Task: estimate the PET-OMAD-S (machine-learned potential) result for TaNbSe3 (P21/m) (remark: without LO-TO splitting).
Answer: ω_max(Γ) 300 1/cm

Task: estimate the PBEsol result for NiHg4 (Im-3m) (at 6 GPa) (remark: without LO-TO splitting).
Answer: ω_max(Γ) 257 1/cm